Task: estimate the rev-vdW-DF2 result for Mo((CH3)3CN)2Cl2 adsorbed on Mo(110) precovered with 11.4 Si per nm² (slab cell with a surface area of 1.75 nm²) (remark: the surface itself rearranges; an adsorbed state may be short-lived).
Answer: longest Mo-Cl bond length within the adsorbate 2.61 Å